YFeO$_3$ in R$\bar{3}$c; MACE-MPA-0 (machine-learned potential) (remark: without LO-TO splitting); highest optical phonon frequency at Γ: 582 1/cm
LiNbO$_3$ in C2/m, biaxially strained by +1% in the (001) plane, cell otherwise fixed; DFT (PBEsol); calculated band gap E$_g$: 3.57 eV; vs measured: unstrained LiNbO3 (R3c): band gap = 4.0 eV (approximate value)
Zn2SnGeO6 in R3, +1% biaxial strain in the (0001) plane; DFT (PBE); strain energy: 2.479 meV/atom; average in-plane stress (tensile positive): 3.635 GPa
ordered W$_{0.5}$Mo$_{0.5}$O$_3$ in Amm2; HSE06@PBE; calculated band gap E$_g$: 3.05 eV
Sb$_2$GaPAs$_2$ in Imm2; PBE+D3(BJ); calculated band gap E$_g$: 0.00 eV
IrCo$_3$GeSi$_3$ in R3, under 5 GPa; DFT (PBE); a-axis lattice constant: 6.394 Å; unit cell dimension c: 7.945 Å; mass density: 9.313 g/cc; mean distance to the closest neighbouring atom: 2.351 Å; distance from silicon to the closest atom in its first coordination shell: 2.338 Å; maximum first-shell Si–neighbour separation r$_{max}$: 2.939 Å
LiMnAsO$_4$ in Pnma, uniaxial [001] strain of -0.5%; DFT (PBE) (remark: not the ground state); a-axis lattice constant: 10.85 Å; b lattice parameter: 6.223 Å; unit cell dimension c: 4.950 Å; mass density: 3.990 g/cc; mean distance to the closest neighbouring atom: 1.842 Å; distance from arsenic to the closest atom in its first coordination shell: 1.699 Å
zinc-blende TaN in F-43m; DFT-LDA; mass density: 12.69 g/cc; a-axis lattice constant: 4.673 Å; average distance from the Ta site to its 4 nearest neighbors: 2.023 Å; vs measured: TaN (phase not stated): density = 13.7 g/cm³